With r²SCAN, we obtain for lithium dihydrogen phosphite in Pna2₁ a hole eff. mass (b direction) of 7.6 m0 and an effective mass of holes in the c direction of 8.0 m0.

Calculations on Rb₂Na₂P₂Se₆ in C2/m with r²SCAN+rVV10 yield a hole eff. mass (b direction) of 0.93 m0, a mh* (∥ a) of 1.8 m0 and a mh* (⊥ ab plane) of 16 m0.

Calculations on Nd(NH₂SO₃)₃·2H₂O in P1̄ with r²SCAN+rVV10 yield a hole eff. mass (b direction) of 9.8 m0 and a hole effective mass mh* at 19° from [100] of 41 m0.

With r²SCAN, we obtain for Na3PO3S in R3c a basal-plane hole effective mass of 22 m0 and an effective mass of holes in the c direction of 2.4 m0.

Calculations on Ti13O22 in P-1 with r²SCAN+U yield a hole mass along an axis tilted 13° from [111̄] of 33 m0 and a hole effective mass at 18° from the normal to the ac plane of 47 m0.

With r²SCAN+rVV10, we obtain for Zr₃TeCl₇ in P3m1 a basal-plane hole effective mass of 7.7 m0 and an effective mass of holes in the c direction of 10 m0.

Calculations on SrPbCdO2Cl2 in Cm with r²SCAN yield a hole effective mass at 7 degrees from the direction perpendicular to the bc plane of 1.2 m0, a hole eff. mass (b direction) of 2.4 m0 and a hole effective mass at 7° from the c axis of 3.8 m0.

Calculations on YNi(SO₄)(OH)₃ in Pnma with r²SCAN+U yield a hole eff. mass (b direction) of 4.4 m0, an effective mass of holes in the c direction of 27 m0 and a mh* (∥ a) of 30 m0.

Calculations on barium manganate(V) in R3̄m with r²SCAN+U yield a basal-plane hole effective mass of 7.1 m0 and an effective mass of holes in the c direction of 12 m0.

Calculations on NaTa(BO₃)₂ in R3̄ with r²SCAN yield a basal-plane hole effective mass of 1.6 m0.

Calculations on Mn₅O₈ in C2/m with r²SCAN+U yield a hole effective mass at 18 degrees from the direction perpendicular to the bc plane of 1.9 m0, a hole eff. mass (b direction) of 2.0 m0 and a hole effective mass at 18° from the c axis of 4.3 m0.

Calculations on CoThF6 in R-3 with r²SCAN+U yield a basal-plane hole effective mass of 47 m0 and an effective mass of holes in the c direction of 22 m0.